DFT results

Crystal  Symmetry  System  Functional  Remark  Adsorption energy E<sub>ads</sub> of Cl at the HSE06 level [eV]
MgZrAl2  P4/mmm  (111) surface  the study of adsorption in HSE06 (starting from r²SCAN's structures)  -  -1.859
GaCuMg(0 0 1) slab  Amm2  -  the study of adsorption in HSE06 (starting from r²SCAN's structures)  on one of two sides that nearly tie  -1.562